{"compound": "low-density amorphous InGaZnO4 (5.24 g/cm³)", "system": "O atom (bonded to 1 In, 1 Ga and 2 Zn at 1.84 to 2.57 Å), pristine structure from quench run 1", "method": "DFT-r2SCAN", "remark": "such values missed their lab check; a learned potential made the glass", "quadrupole coupling C_Q of ¹⁷O [MHz]": 2.39, "field-gradient asymmetry η": 0.34}